Computed values

Compound & Symmetry & System & Functional & Result \\
\hline
ZnSb2 & P41212 & - & r²SCAN+rVV10 & magnetic moment 0.00 μB/atom \\
cubic perovskite RbNiF3 & - & - & r²SCAN+U & computed band gap 5.01 eV \\
tetragonal TaMoO4 & I41md, #109 & - & r²SCAN+U & largest atomic moment 1.70 μB; magnetisation 0.00 T; lead of parallel spins over the best other order -11 meV per magnetic atom \\
orthorhombic HfTa2C2 & Immm, #71 & - & r2SCAN & formation energy -0.77 eV/atom \\
monoclinic Sc3TaO7 & C2/m, #12 & temperature: 300 & Boltzmann equation in the hybrid HSE06 & mean width of the phonons, as a share of their frequency, in HSE06 at 300 K 1.7 %; share of the lattice thermal conductivity that is tunnelling between modes at 300 K by the Boltzmann equation in HSE06 6.92 % \\
tetragonal Li2B4O7 & I41cd, #110 & - & r2SCAN & shear modulus 46 GPa; Young's modulus 100 GPa \\
trigonal PtTe & P-3m1, #164 & spin-orbit: if heavy & Ziman's formula (on r²SCAN's electron-phonon coupling, with PBEsol's spin-orbit correction) & rise of the phonon-limited resistivity with temperature at 300 K in r2SCAN, with any correction for spin-orbit coupling 0.346 % per K \\
rhombohedral ThVN3 & R3c, #161 & - & r2SCAN & formation energy -1.49 eV/atom \\